{"compound": "Ba₂HfTe₂S₂", "space_group": "I4/mmm", "method": "r²SCAN with spin–orbit coupling", "remark": "The undoped crystal's own electrons and holes change the coefficient by 10 μV/K or more up to 10¹⁸ per cm³ at 300 K, up to 10¹⁹ at 600 K and up to 10²⁰ at 900 K, and the second set's often at heavier doping and lower temperature too. Those values, of which some even have their sign reversed, hang on the gap, and on giving electrons and holes the same relaxation time. r2SCAN usually makes a gap too narrow. HSE06 gives these bands a gap of 0.56 eV", "intrinsic Seebeck coefficient at 300 K [μV/K]": -108, "intrinsic Seebeck coefficient at 600 K [μV/K]": -83, "intrinsic Seebeck coefficient at 900 K [μV/K]": -77}
{"compound": "LiSr2Ge3", "space_group": "Fmmm", "method": "HSE06 with spin–orbit coupling", "intrinsic Seebeck coefficient along the a axis at 300 K [μV/K]": 5, "intrinsic Seebeck coefficient along the a axis at 600 K [μV/K]": -3, "intrinsic Seebeck coefficient along the a axis at 900 K [μV/K]": -14, "intrinsic b-axis thermopower at 300 K [μV/K]": 12, "intrinsic b-axis thermopower at 600 K [μV/K]": 25, "intrinsic b-axis thermopower at 900 K [μV/K]": 35}
{"compound": "AlGeS", "space_group": "R3̄m", "method": "HSE06 with spin–orbit coupling", "intrinsic Seebeck coefficient along the a axis at 600 K [μV/K]": 214, "intrinsic Seebeck coefficient along the a axis at 900 K [μV/K]": 109, "intrinsic c-axis thermopower at 600 K [μV/K]": -906, "intrinsic c-axis thermopower at 900 K [μV/K]": -684}
{"compound": "Sr2CaIn2As4", "space_group": "C2/m", "method": "HSE06 with spin–orbit coupling", "intrinsic Seebeck coefficient at 600 K [μV/K]": -225, "intrinsic Seebeck coefficient at 900 K [μV/K]": -159}
{"compound": "AuO", "space_group": "C2/c", "method": "r²SCAN with spin–orbit coupling", "remark": "The undoped crystal's own electrons and holes change the coefficient by 10 μV/K or more up to 10²⁰ per cm³ at 300 K, up to 10²¹ at 600 K and up to 10²¹ at 900 K, and the second set's often at heavier doping and lower temperature too. Those values, of which some even have their sign reversed, hang on the overlap, and on giving electrons and holes the same relaxation time. r2SCAN can close a real gap. HSE06 gives these bands a gap of 0.08 eV", "thermopower S (undoped, best-conducting direction, 300 K) [μV/K]": 3, "thermopower S (undoped, best-conducting direction, 600 K) [μV/K]": 10, "thermopower S (undoped, best-conducting direction, 900 K) [μV/K]": 16, "thermopower S at 300 K (undoped, direction of second-highest electrical conductivity) [μV/K]": -19, "thermopower S at 600 K (undoped, direction of second-highest electrical conductivity) [μV/K]": -42, "thermopower S at 900 K (undoped, direction of second-highest electrical conductivity) [μV/K]": -67}
{"compound": "HgSnS", "space_group": "Cmcm", "method": "HSE06 with spin–orbit coupling", "intrinsic c-axis thermopower at 300 K [μV/K]": 2, "intrinsic c-axis thermopower at 600 K [μV/K]": 13, "intrinsic c-axis thermopower at 900 K [μV/K]": 27}
{"compound": "Sr₃Mo₂N₆", "space_group": "Imm2", "method": "r²SCAN with spin–orbit coupling", "remark": "The undoped crystal's own electrons and holes change the coefficient by 10 μV/K or more up to 10¹⁸ per cm³ at 900 K, and the second set's often at heavier doping and lower temperature too. Those values hang on the gap, and on giving electrons and holes the same relaxation time. r2SCAN usually makes a gap too narrow. HSE06 gives these bands a gap of 2.00 eV", "intrinsic Seebeck coefficient along the a axis at 900 K [μV/K]": -753, "intrinsic b-axis thermopower at 900 K [μV/K]": 292, "intrinsic c-axis thermopower at 900 K [μV/K]": 410}
{"compound": "TaTe₄", "space_group": "P4/mcc", "method": "r²SCAN with spin–orbit coupling", "remark": "The undoped crystal's own electrons and holes change the coefficient by 10 μV/K or more up to 10²¹ per cm³ at 300 K, up to 10²¹ at 600 K and up to 10²¹ at 900 K, and the second set's often at heavier doping and lower temperature too. Those values, of which some even have their sign reversed, hang on the overlap, and on giving electrons and holes the same relaxation time. r2SCAN can close a real gap. HSE06 gives these bands no gap", "intrinsic Seebeck coefficient along the a axis at 300 K [μV/K]": -17, "intrinsic Seebeck coefficient along the a axis at 600 K [μV/K]": -31, "intrinsic Seebeck coefficient along the a axis at 900 K [μV/K]": -37, "intrinsic c-axis thermopower at 300 K [μV/K]": 3, "intrinsic c-axis thermopower at 600 K [μV/K]": 5, "intrinsic c-axis thermopower at 900 K [μV/K]": 7}
{"compound": "AgCd₂GaO₄", "space_group": "I4̄2m", "method": "r²SCAN with spin–orbit coupling", "remark": "The undoped crystal's own electrons and holes change the coefficient by 10 μV/K or more up to 10²⁰ per cm³ at 300 K, up to 10²¹ at 600 K and up to 10²¹ at 900 K, and the second set's often at heavier doping and lower temperature too. Those values, of which some even have their sign reversed, hang on the overlap, and on giving electrons and holes the same relaxation time. r2SCAN can close a real gap. HSE06 gives these bands a gap of 1.07 eV", "intrinsic Seebeck coefficient at 300 K [μV/K]": -50, "intrinsic Seebeck coefficient at 600 K [μV/K]": -57, "intrinsic Seebeck coefficient at 900 K [μV/K]": -65}
{"compound": "Cu₂ZrSe₃", "space_group": "C2/m", "method": "r²SCAN with spin–orbit coupling", "remark": "The undoped crystal's own electrons and holes change the coefficient by 10 μV/K or more up to 10¹⁸ per cm³ at 600 K and up to 10¹⁹ at 900 K, and the second set's often at heavier doping and lower temperature too. Those values, of which some even have their sign reversed, hang on the gap, and on giving electrons and holes the same relaxation time. r2SCAN usually makes a gap too narrow. HSE06 gives these bands a gap of 1.01 eV", "intrinsic Seebeck coefficient at 300 K [μV/K]": 50, "intrinsic Seebeck coefficient at 600 K [μV/K]": -101, "intrinsic Seebeck coefficient at 900 K [μV/K]": -107}
{"compound": "TlBa₂SbO₆", "space_group": "Fm3̄m", "method": "HSE06 with spin–orbit coupling", "intrinsic Seebeck coefficient at 900 K [μV/K]": -443}
{"compound": "BeSnAsP", "space_group": "Cc", "method": "HSE06 with spin–orbit coupling", "intrinsic Seebeck coefficient at 900 K [μV/K]": 14}